DFT results

Ta₂O₅ (I4/mmm) | SevenNet-0 (machine-learned potential) | energy relative to the C2/c phase 90.87 meV/atom